Compound	Space group	Functional	Remark	ΔH_f [eV atom⁻¹]	lab value
BaSrHf2O6	Fm-3m	WC	doubtful: it includes the strain energy of another functional's geometry	-3.59	-
SrCO3	Pnma	PBE	-	-2.29	formation enthalpy -1220.1 kJ/mol (298 K)